DFT results

chalcopyrite ZnGeAs2 was studied in DFT-HSE06, where its formation enthalpy equals -0.2 eV/atom. Measurements on it find a formation enthalpy of -73.2 kJ/mol.
Within DFT-r2SCAN, alpha-VIr (Cmmm) is found to have a highest magnetic moment on any atom of 0.23 Bohr magnetons, a magnetization of 0.00 T, an absolute value of the spin polarization at E_F of 0.0 % and an energy gain of the FM state over the most stable alternative spin configuration of 0.0 meV per magnetic atom.
hexagonal FrMnF3 (P63/mmc, hexagonal) was studied in DFT-r2SCAN, where its density ρ equals 5.60 g/cc and its decomposition energy ΔE_d (compound minus competing phases) equals 42 meV/atom.
NaIr3O4 (Pm-3n) was studied in DFT-PBE, where its formation enthalpy equals -0.6 eV/atom.
MgO4H2 (P-1) was studied in DFT-r2SCAN, where its total magnetic moment per atom equals 0.0 Bohr magnetons per atom.
FeAl3O6 (R3) was studied in r2SCAN+U (remark: the magnetic order is undecided), where its highest magnetic moment on any atom equals 3.95 Bohr magnetons, its magnetization equals 0.65 T and its energy gain of the FM state over the most stable alternative spin configuration equals 0.0 meV per magnetic atom.
tetragonal LiBCO4 (I-4, tetragonal) was studied in DFT-r2SCAN, where its total magnetic moment per atom equals 0.0 Bohr magnetons per atom.
Within DFT-r2SCAN, monoclinic Ca2AlTaO6 (P21/c, monoclinic) is found to have a mean atomic volume of 11 A^3/atom.